DFT results

clean Co(0001), surface Co atom (bonded to 9 Co, and to Cl of the adsorbate; 0.1 Å above the adsorbate-free surface's top heavy atom; one of 5 alike) beside reacted SiCl4 (split into Cl2Si (on Co) and 2 × Cl (on Co)), coverage 1.19 per nm² by r²SCAN ΔSCF on r²SCAN+rVV10 geometries (remark: its lab check passed, but had no case like this; other products may be lower; about the mean of a spin-split line) => XPS chemical shift of Co 2p3/2 from the substrate component -0.16 eV, initial-state part of BE(Co 2p3/2) − BE(substrate Co 2p3/2) -0.18 eV, ΔBE_final(Co 2p3/2) vs. substrate peak 0.02 eV